Simulation summary

r2SCAN with half a core hole run on amorphous indium gallium zinc oxide with an atomic ratio of In:Ga:Zn = 2:1:2, O atom (neighbours Zn at 1.96 Å (which has 4 O), Zn at 2.09 Å (4 O), In at 2.18 Å (5 O), In at 2.20 Å (5 O)), pristine, quenched model 5, 1 eV broadening, energies calibrated against the measured ZnO peak (remark: not checked against measurements; a learned potential made the glass) finished: cross section at the 1st of 3 maxima in the O K-edge NEXAFS spectrum = 0.81 Mb, X-ray absorption cross-section σ at the 2nd of 3 O K-edge peaks = 0.93 Mb, oxygen K-edge X-ray absorption cross section at peak 3 of 3 = 1.05 Mb
HSE06 on r2SCAN geometries run on substitutionally Sb-doped MgZnO2 (Pmc21, 6.25% of Zn sites, 1.3×10²¹ cm⁻³), ordered alloy, periodic neutral dopants, undoped r2SCAN lattice, site symmetry m, no SOC (remark: not checked against measurements; another form is close in energy, and other methods may prefer it) finished: doping-induced valence band edge shift (aligned at the host cores) = -0.029 eV, unfolded weight at the valence band edge Ev = 83 %, Sb-projected weight of the valence-band edge = 0.0 %, doping-induced conduction band edge shift (aligned at the host cores) = 0.196 eV, conduction-band-edge spectral weight after doping = 79 %, percentage contribution of antimony to the conduction band minimum (CBM) = 8.5 %
HSE06-D3(BJ)//r2SCAN+rVV10 with a ωB97M-V cluster correction run on 2×1-reconstructed Ge(001), otherwise H-terminated, reaction F* + H* → HF(g) (recombinative desorption) at neighbouring atoms of two dimers in one row (Ge-F and Sn-H), 2.56 nm² supercell (remark: r2SCAN+rVV10 missed its lab check on barriers) finished: activation energy Ea = 1.84 eV, reverse barrier height with respect to the products in their adsorbed state = 0.52 eV, effective energy barrier including the desorption step (largest climb from any state to any later state) = 1.84 eV
HSE06-D3(BJ)//r2SCAN+rVV10 run on hydroxylated α-Al2O3(0001) slab carrying 15.3 bridging OH groups per square nanometre, reaction O-WF5* + H2O → O-WF4(OH)* + HF (co-reactant's ligand exchange; following O-H* + WF6 → O-WF5* + HF; the grafted W is bonded to one O of the surface), cell area 1.37 nm² (remark: r2SCAN+rVV10 missed its lab check on barriers; other bonds change too) finished: back-reaction barrier from the surface-bound products = 1.19 eV
r²SCAN run on niobium monophosphide (I41md), freestanding 1.84-nm-thick (100)-oriented thin film, number of atomic layers N = 11 (remark: magnetic here, unlike the bulk, perhaps spuriously; functionals differ widely on its moments) finished: maximum magnetic moment per atomic site = 0.52 μB, lowest site magnetic moment (largest moment taken as positive) = -0.09 μB, sum of local magnetic moments per 44-atom cell = 0.94 μB
r²SCAN run on amorphous GaZnO_x (Ga/Zn = 1/2), Ga atom (bonded to 5 O; 2.98 Å from the defect) at an O vacancy (charge +2; the missing O was bonded to 2 Ga and 1 Zn; nearest metals Zn at 2.8 Å, Ga at 2.9 Å, Ga at 3.0 Å, Zn at 3.0 Å and Ga at 3.3 Å) (remark: such values missed their lab check; a learned potential made the glass; includes a lasting rearrangement of the glass) finished: ⁷¹Ga quadrupolar coupling constant C_Q = 23.6 MHz, quadrupolar asymmetry parameter ηQ = 0.53
r2SCAN+rVV10 run on bare Cu(110) surface, band of the Mo-Cl stretch of Cl bonded to Cu and Mo (one mode per cell) at the reacting site after the step MoO2Cl2 → MoO2Cl* + Cl*, 1.1 nm² surface cell (remark: the product may have lower forms) finished: mean internuclear distance r of the bonds taking part in the stretch = 2.364 angstrom, bond-parallel Cartesian force constant k∥ between the two bonded atoms = 8.7 eV/Å², proportion of the band due to the named motion = 71 %
RPBE on r2SCAN+rVV10 geometries run on short-circuited RuO2(100)/Pca2_1-Hf0.5Zr0.5O2(001)/RuO2(100) heterostructure with each electrode terminated by its O plane, 8 cation planes thick, ordered alloy, rutile RuO2 strained to fit the film, abrupt single-domain model, polarization counted from cubic fluorite, with 1/2 N added for each outermost cation at its top interface (remark: not checked against measurements; sensitive to spin; such voltages were far off in lab checks, mostly with the wrong sign) finished: built-in potential Vbi (n-type Schottky barrier at the top electrode minus that at the bottom, at D = 0) = 0.61 V
CCSD(T)//ωB97X-D3(BJ) run on gaseous Si(SiMe3)Cl3, name: trichloro(trimethylsilyl)silane finished: vertical ionisation energy (VIE) = 9.86 eV, IE_ad = 8.95 eV
PBEsol on rescaled r2SCAN geometries run on Mo (Im-3m), free-standing 1.18 nm thick (111) film, 13 atomic layers, with 5.8 H atoms/nm² adsorbed in an ordered layer on the top face, 300 K, current along [10-1] (remark: not checked against measurements) finished: width-normalized ballistic conductance = 7.29 G₀/nm, area-specific ballistic conductance G_bal/A = 0.481 ×10¹⁵ S/m², ballistic conductance per unit area normalised by its bulk value = 0.389, conductivity ratio σ/σ_bulk assuming equal, constant relaxation times = 0.123, fraction of the adsorbate-free film's ballistic conductance along the same lattice direction = 0.945
r2SCAN+rVV10 run on free-standing fluorite (Fm-3m) CeO2(111) slab with 5 cation layers, clean film held at -2% biaxial lattice strain (remark: not checked against measurements) finished: mean surface M–(μ_3-O) bond distance = 2.32 angstrom, Bader partial charge averaged over surface oxygen atoms bridging 3 cations = -1.19 e, mean surface M–(μ_4-O) bond distance = 2.33 angstrom, Bader partial charge averaged over surface oxygen atoms bridging 4 cations = -1.18 e
DD-RSH-CAM run on luzonite Ga3AlAs4, interstitial Cl (Cl_i), ordered phase of the alloy (remark: a lower state may be missing; this method missed its lab check) finished: maximum stable charge state = 1 e, lowest stable charge state = -1 e